First-principles data

At the r²SCAN+rVV10 level, an unsupported 2-cation-layer Hf0.5Zr0.5O2 (111) slab cleaved from the centrosymmetric orthorhombic Pbcn phase (4.9 x 5.7 x 5.2 Å reference cell for hkl, interleaved Hf and Zr planes, uncovered surfaces) (remark: not checked against measurements; it may have no barrier to the lower form; only metastable) shows a magnitude of the in-plane relative cation–anion displacement in the middle of the slab of 0.023 Å and an out-of-plane polar displacement of cations relative to anions at the film centre (magnitude) of 0.001 Å. According to r²SCAN+rVV10, a freestanding rutile-type SnO2 (P42/mnm) nanosheet with (100) faces and a thickness of 6 cation layers (2×1 cell with per-face substitution 1 × (3 O ⟶ 2 N), 30 Å² cell area) (remark: not checked against measurements) has a magnitude of the in-plane relative cation–anion displacement in the middle of the slab of 0.034 Å and an out-of-plane polar displacement of cations relative to anions at the film centre (magnitude) of 0.000 Å.